First-principles data

Compound; Space group; Method; Result
Ba3AsN; P63/mmc; HSE06+SOC; intrinsic carrier density at 900 K 8e+15 cm^-3
ZnInON; Pmc2_1; HSE06+SOC; "intrinsic carrier density at 600 K 9e+14 cm^-3; intrinsic carrier density at 900 K 6.1e+16 cm^-3"